Cr3P4O14 (space group No. 2) by r2SCAN+U → bulk modulus 90 GPa